First-principles data

crystal of CuI grown under hydrogen at 10^0 bar, anion share 0.77 and a temperature of 350 °C, with sulfur doping of 10^17 per cm³ / VASP (PBEsol with hybrid band edges) (remark: hydrogen from H2 or its compound with the anion, whichever gives it the lower chemical potential) / log₁₀ of the free-hole density nh in cm⁻³ 19.17 / log10 of the compensating charge concentration in cm⁻³ 18.12 / log₁₀ of the solubility C_sol in cm⁻³ 18.44 / solute supersaturation Δμ -0.0909 eV
Al-doped 4H-SiC (10^18.4 cm⁻³) grown at 1700 °C with an anion share of 1 / HSE06 defect energies in mass action / log₁₀ of the free-hole density nh in cm⁻³ 17.34 / log10 of the compensating charge concentration in cm⁻³ 12.83 / solute supersaturation Δμ -0.918 eV
silicon containing 10^20.2 boron atoms per cm³ and grown at 1100 °C / HSE with exchange set by host (25% Si, 33% Ge) / log₁₀ of the free-hole density nh in cm⁻³ 20.20 / thermal ionisation energy of the acceptor 0.0283 eV / solute supersaturation Δμ 0.381 eV
sodium-doped SnS with a dopant concentration of 10^19.9 cm⁻³, annealed at 275 °C after growth at 700 °C, an anion share of 1 and a hydrogen partial pressure of 10^−2.5 bar / our DFT code (r²SCAN) (remark: hydrogen from H2 or its compound with the anion, whichever gives it the lower chemical potential) / log₁₀ of the free-hole density nh in cm⁻³ 20.44 / thermal ionisation energy of the acceptor 0.00141 eV / log10 of the compensating charge concentration in cm⁻³ 15.55 / solute supersaturation Δμ -0.285 eV